DFT results

Within PBEsol+SOC, VFeSb (vanadium iron antimonide) (P63/mmc, no. 194) (+1.5% uniaxial strain along [1-100]) (remark: doubtful) is found to have a magnetization M of 0.16 μB/atom.